First-principles data

## Mn3O4 (I41/a), neutral Mn vacancy (site 2 of 2), 28-atom cell, O-rich
DFT-r2SCAN results
remark: doubtful
formation enthalpy: -1.37 eV

## CeO (Fm-3m)
GAM results
average volume per atom: 16.8 Å^3/atom

## GeSSe, As substituting for Se in a sheet, 5.56% As
DFT-HSE06 results
remark: doubtful
work function: 3.93 eV

## V3Cr (P4/mmm), Nb substituting for vanadium (Nb_{V}) (14-fold site), substitution level 1/24
vdW-DF3-opt2 results
density of electronic states g(E) within roughly 0.4 eV on either side of the Fermi level: 1.354 states/eV per atom

## Hf3Co2Ni4Si6 (C2/m), neutral Si on the Co site (SiCo), supercell size: 45 atoms, reference: pure elements
SevenNet-0 (machine-learned potential) results
formation enthalpy: 1.31 eV

## L12 CrPt3, Ca substituting for Cr (CaCr), substitution level 1/8
DFT-PBEsol results
remark: doubtful
total magnetic moment per cell: 17.47 Bohr magnetons

## Sn2Ge2SeTe3 (Cm)
r2SCAN+rVV10 results
remark: doubtful: it includes the strain energy of another functional's geometry
heat of formation: -0.19 eV/atom

## MgNiP (P4/nmm), Ca substituting for Mg (CaMg), substitution level 1/16
DFT-PBEsol results
density of electronic states g(E) within roughly 0.4 eV on either side of the Fermi level: 0.539 states/eV per atom

## Ga2Te4Se (C2/m)
PET-OMAD-S+D3(BJ) (machine-learned potential) results
heat of formation: -0.17 eV/atom

## (100)-oriented K2HOBr surface (P2_1/m), film 19.0 angstroms in thickness
DFT (LDA) results
remark: doubtful: it includes the strain energy of another functional's geometry
surface energy per unit area: 0.27 J m-2

## Mg2VO3 (Immm), neutral Mg-site vacancy (v_{Mg}), supercell size: 48 atoms, reference: pure elements
DFT-r2SCAN results
formation enthalpy: 2.29 eV

## ScV4Al8 (I4/mmm), neutral Al-site vacancy (v_{Al}) (12-fold site), supercell size: 26 atoms, reference: pure elements
r2SCAN+rVV10 results
formation enthalpy: 3.14 eV

## Sr2CaPd3Sb4 (P-4m2), neutral Sr vacancy, 30-atom cell, from the pure elements
DFT-HSE06 results
remark: doubtful: it includes the strain energy of another functional's geometry
formation enthalpy: 3.28 eV

## (110)-oriented Rb2MgCdF6 surface (Fm-3m), film 9.0 angstroms in thickness
r2SCAN+D3(BJ)-ATM results
ionization potential (IP): 7.28 eV

## TiPt2Cu (I4/mmm)
DFT-PBEsol results
calculated VBM–CBM gap: 0.00 eV

## PbCd3S4 (Cm), N substituting for S (NS) (next to 3 Cd), substitution level 1/16
DFT-r2SCAN results
total magnetic moment per cell: 1 Bohr magnetons
largest local spin magnetic moment μ_spin: 0.544 Bohr magnetons

## BaBiS2F (P4/nmm)
DFT-HSE06 results
calculated direct gap Eg,dir: 1.345 eV
mh* (harmonic average over directions): 0.265 mₑ

## HfTa4C5 (I4/mmm)
DFT-r2SCAN results
heat of formation: -0.82 eV/atom

## Ru2AlP (Cmcm), (100) surface, 4.6 Å film
SOGGA results
remark: doubtful: it includes the strain energy of another functional's geometry
surface energy per unit area: 2.62 J m-2

## (110)-oriented Y5PtTe4 surface (I4/mmm), film 6.0 angstroms in thickness
DFT-PBEsol results
density of electronic states g(E) within roughly 0.2 eV on either side of the Fermi level: 0.841 states/eV per atom

## Y5Cu4Ga (P4/mmm), Si substituting for Ga (SiGa), substitution level 1/4
DFT (LDA) results
density of electronic states g(E) within roughly 0.4 eV on either side of the Fermi level: 0.775 states/eV per atom

## ScTiGe (P4/nmm)
MS-PBEl results
density of electronic states g(E) within roughly 0.4 eV on either side of the Fermi level: 0.806 states/eV per atom

## YSc3Al2N6 (P-3m1), neutral Y-site vacancy (VY), 48 atoms per supercell
BEEF-vdW results
remark: doubtful: the moment doesn't fit the electron count, so bands are partly filled on this k-mesh
calculated widest DOS gap near the Fermi level EF: 0.474 eV
calculated energy separation between the highest filled and lowest empty states: 0.000 eV

## In3Ga2AlSb6 (P2)
SCAN+rVV10 results
calculated energy separation between the highest filled and lowest empty states: 0.034 eV

## Ca2Ag4Zn3Al (P-4m2), neutral Zn-site vacancy (VZn) (5-fold site), 30 atoms per supercell
DFT-r2SCAN results
density of electronic states g(E) within roughly 0.4 eV on either side of the Fermi level: 0.416 states/eV per atom

## In4AlGa3N2As6 (Cm)
DFT-r2SCAN results
ρ_calc: 5.566 g cm⁻³
average distance from each atom to its closest neighbor: 2.274 angstrom
length of lattice vector a: 11.08 angstrom
b: 7.965 angstrom
length of lattice vector c: 7.931 angstrom
angle between the a and c axes of the conventional cell: 90.12 deg

## (100)-oriented RbSnCl3 surface (P2_1/m), film 22.0 angstroms in thickness
DFT-HSE06 results
average distance from each atom to its closest neighbor: 2.675 angstrom
distance between the top and bottom atomic planes of the slab: 20.77 angstrom
minimum interatomic distance: 2.473 angstrom

## Nb2MoSi2 (P4/mbm)
HISS results
density of electronic states g(E) within roughly 0.4 eV on either side of the Fermi level: 0.427 states/eV per atom

## (100)-oriented Zr3SnN surface (Cmcm), film 5.1 angstroms in thickness
DFT-PBEsol results
work function: 3.52 eV

## Au8Al (I4/mmm), (101) surface, 7.2 Å film
HSEsol results
remark: doubtful: it includes the strain energy of another functional's geometry
surface energy per unit area: 1.21 J m-2

## Co2TeO3Cl2 (P2_1/m), freestanding sheet, 1L
HISS results
total magnetic moment per atom: 0.75 μ_B/atom

## (010)-oriented SnSi3CGe3 surface (Amm2), film 20.6 angstroms in thickness
BEEF-vdW results
work function: 4.74 eV